Calculated properties

[r2SCAN-L] Ta3 W2 Zr1 [P4/mmm]: cell volume per atom = 18.2 Å³ per atom
[DD-RSH-CAM] Ag1 K3 O2 Rb2 Te1 [Pmm2], biaxial ε_∥ = +2%, (100) plane: calculated band-gap energy = 3.68 eV